DFT results

Cu$_3$Ge (Pm$\bar{3}$m), (3 1 1) surface, 11.0 Å film
functional: DFT-PBEsol
DOS within ~0.2 eV of E$_F$: 0.338 states/eV per atom